According to PBEsol, GeSi2 (#156) (biaxial ε∥ = -2.4%, (11-20) plane) has a frequency of the lowest Γ-point optical mode (negative values denote imaginary frequencies) of 65.34 cm^-1.

At the SevenNet-l3i5 (machine-learned potential) level, MgZnSc4O8 (#216) shows a frequency of the lowest Γ-point optical mode (negative values denote imaginary frequencies) of 114.7 cm^-1.

At the MEAM (force field) level, rock-salt titanium carbide (#225) (biaxial ε∥ = +2%, (111) plane) shows a frequency of the lowest Γ-point optical mode (negative values denote imaginary frequencies) of 683.6 cm^-1.

According to PET-MAD-S 1.6 (machine-learned potential), CuPt-ordered Ga2PAs (R3m) (+2.25% biaxial strain in the (0001) plane, other dimensions held) has a frequency of the lowest Γ-point optical mode (negative values denote imaginary frequencies) of 71.96 cm^-1.

According to PBEsol, SrSc2ZrO6 (#155) has a frequency of the lowest Γ-point optical mode (negative values denote imaginary frequencies) of -236.3 cm^-1.

According to LDA, In2AlNSb2 (#119) has a frequency of the lowest Γ-point optical mode (negative values denote imaginary frequencies) of 35.34 cm^-1.

According to PET-MAD-S 1.6 (machine-learned potential), CaAgAs (#189) (biaxially strained by +1.6% in the (0001) plane, cell otherwise fixed) has a frequency of the lowest Γ-point optical mode (negative values denote imaginary frequencies) of 66.02 cm^-1.

According to PET-OMat-S (machine-learned potential), Ru2CoNi (#10) has a frequency of the lowest Γ-point optical mode (negative values denote imaginary frequencies) of -151.6 cm^-1.

According to PET-OMat-S (machine-learned potential), 4H-germanium (biaxially strained by +2.4% in the (0001) plane, cell otherwise fixed) has a frequency of the lowest Γ-point optical mode (negative values denote imaginary frequencies) of 47.29 cm^-1.

According to PET-MAD-S 1.6 (machine-learned potential), Al4AsPSb2 (#6) has a frequency of the lowest Γ-point optical mode (negative values denote imaginary frequencies) of 62.91 cm^-1.

According to PBE, Sr2ZrSnO6 (#87) has a frequency of the lowest Γ-point optical mode (negative values denote imaginary frequencies) of -82.68 cm^-1.

According to PBEsol, ordered Sn0.25Si0.75C (#215) (-3.6% strain applied along the [111] axis) has a frequency of the lowest Γ-point optical mode (negative values denote imaginary frequencies) of 217.0 cm^-1, an average electronic part of the relative permittivity of 8.051 and a directionally averaged long-wavelength refractive index of 2.837.